First-principles data

1. Bi2CdS3Cl2 in C2/m, temperature: 300: Boltzmann equation in PET-MAD, on a structure that the potential relaxed and DFT didn't average κ_L at 300 K (MLIP, BTE) 1.07 W m⁻¹ K⁻¹, κ_ph at 300 K along the most thermally conductive direction, from the BTE using a machine learning potential (MLP) 1.66 W m⁻¹ K⁻¹, lattice thermal conductivity along the least conductive direction at 300 K (BTE, machine-learned potential) 0.54 W m⁻¹ K⁻¹, ratio of maximum to minimum directional lattice thermal conductivity at 300 K from the Boltzmann transport equation with a machine learning interatomic potential 3.06, isotopically pure mean κ_L at 300 K (MLIP, BTE) 1.08 W m⁻¹ K⁻¹, mean frequency-normalised phonon linewidth at 300 K from MLIP-based Boltzmann transport 7.4 %